Computed values

formula  symmetry  case  functional  remark  result  measured
Ge9Si7  Cm  As substituting for Ge (site 8 of 9), 1 in 18  r2SCAN+SOC  doubtful: it includes the strain energy of another functional's geometry  ΔE_sub 0.62 eV  -
TiMnGaC  P6_3mc, no. 186  (10-10) slab, 7.7 Å thick film  DFT (PBEsol)  -  density of states within about 0.2 eV of the Fermi energy 0.709 states/eV per atom; spin polarization near the Fermi level -16.32 %; maximum local spin moment 2.332 Bohr magnetons  -
Zr4IrPt  P4/mcc, no. 124  neutral interstitial Pt, 24-atom supercell  optPBE-vdW  doubtful: the average over energy may be far from the value at the Fermi level itself, and can even change the other way  density of states within about 0.4 eV of the Fermi energy 1.041 states/eV per atom  -
NiAu7  Fm-3m, no. 225  Ag at the Au position (next to 10 Au and 2 Ni), 1 of 28 replaced  DFT (PBEsol)  -  ΔE_sub -0.09 eV  -
lanthanum disilicate  C2/m, no. 12  (110) slab, 5.7 Å thick film  r2SCAN meta-GGA  -  calculated lowest direct band-gap energy E_dir 4.151 eV  -
OsOCl2  Immm, no. 71  two-dimensional crystal, 2L  r2SCAN+D3(BJ)  doubtful  E_vac − E_F 5.17 eV  -
ordered Sn0.125Ge0.75Si0.125  Amm2, no. 38  neutral Ge vacancy defect (site 1 of 4), supercell size: 32 atoms, reference: pure elements  vdW-DF2  doubtful: it includes the strain energy of another functional's geometry  defect formation energy 0.48 eV  -
KNa2Au3P2  R-3m  neutral K-on-Au antisite, 32-atom cell  mBJ  -  calculated largest gap near E_F 0.789 eV; calculated E_gap (HOMO-LUMO) 0.789 eV  -
Heusler TiPd2In  -  (110) slab, 11.2 Å thick film  DFT (PBEsol)  -  density of states within about 0.2 eV of the Fermi energy 0.833 states/eV per atom  -
CaMg2Au2  I4/mmm, no. 139  Cd at the Ca position, 1 of 5 replaced  DFT (PBEsol)  -  ΔE_sub 1.70 eV  -
CuAgSi4P6  Cm  -  vdW-DF-C09  -  heat of formation -0.12 eV per atom  -
Ta4Nb2Al7  R3m, no. 160  -  DFT (PBEsol)  -  heat of formation -0.26 eV per atom  -
MnFe2Co2  Fmmm, no. 69  (001) slab, 9.9 Å thick film  DFT (PBEsol)  -  surface energy γ 2.48 J m-2  -
Bi2O2Te  I4/mmm  N substituting for Te, 1 in 5  HSE06 hybrid DFT  doubtful: it includes the strain energy of another functional's geometry  ΔE_sub 6.28 eV  -
Zr3MoHf2Ta2C4N4  C2/m, no. 12  -  r2SCAN meta-GGA  -  atomic volume 11.7 Å³ per atom  -
Mg2Zn2Al  P4/mbm, no. 127  (100) slab, 6.6 Å thick film  HSEsol  doubtful: it includes the strain energy of another functional's geometry  surface energy γ 1.06 J m-2  -
β-magnesium molybdate  C2/m, no. 12  Na at the Mg position (site 1 of 2), 1 of 8 replaced  HSE06 hybrid DFT  doubtful: it includes the strain energy of another functional's geometry  ΔE_sub 4.77 eV  -
TaRu2Ge  I4/mmm, no. 139  (100) slab, 10.3 Å thick film  r2SCAN meta-GGA  -  surface energy γ 2.42 J m-2  -
wurtzite InN  P63mc  Nb substituting for In, 1 in 18  r2SCAN+D3(BJ)-ATM  -  calculated largest gap near E_F 0.324 eV; calculated E_gap (HOMO-LUMO) 0.000 eV  undoped InN (P63mc): band gap 0.7 eV (300 K, direct)
CsNbP2O8  C2/m, no. 12  neutral H interstitial, supercell size: 36 atoms, reference: pure elements  DFT (PBEsol)  -  defect formation energy 0.62 eV  -
MgTi2C  R-3m  -  r2SCAN meta-GGA  -  heat of formation -0.59 eV per atom  -
ZrSn2S6  P-31m, no. 162  two-dimensional crystal, 1-layer-thick film  HISS+SOC  -  CBM depth below vacuum 5.66 eV  -
ordered SnSe0.5Te0.5  Pmc2_1, no. 26  -  optB88-vdW  -  atomic volume 31.9 Å³ per atom  -
CoMnVS4  Cm, no. 8  -  DFT (PBEsol)  -  atomic volume 13.3 Å³ per atom  -
Sr2RuGa6  P-3, no. 147  Zn at the Ga position, 1 of 18 replaced  r2SCAN meta-GGA  -  density of states within about 0.4 eV of the Fermi energy 0.429 states/eV per atom  -
CdAlCl4  P-1, no. 2  -  DFT-LDA  doubtful  m_h* (harmonic average over directions) 2.864 m0  -
Rb3KAu2Sb2  Pm, no. 6  -  DFT (PBEsol)  -  calculated largest gap near E_F 0.981 eV; calculated E_gap (HOMO-LUMO) 0.981 eV  -
NbW3Se6Te2  P3m1  As substituting for Te (site 1 of 2), 1 in 6  rVV10  -  ΔE_sub 0.52 eV  -
TiRhAs  F-43m  (110) surface, 10.3 Å film  HSE06 hybrid DFT  -  CBM depth below vacuum 3.79 eV  -
SrFeCoSi2  I-4m2, no. 119  (100) slab, 11.9 Å thick film  r2SCAN meta-GGA  doubtful  density of states within about 0.2 eV of the Fermi energy 0.406 states/eV per atom; spin polarization near the Fermi level -13.67 %; maximum local spin moment 2.217 Bohr magnetons  -
MnNi3Ga  C2/c, no. 15  (110) slab, 7.8 Å thick film  DFT-LDA  doubtful: it includes the strain energy of another functional's geometry  surface energy γ 2.48 J m-2  -
Ni6SiS2  I4mm, no. 107  neutral B interstitial, supercell size: 36 atoms, reference: pure elements  DFT (PBEsol)  -  defect formation energy 0.38 eV  -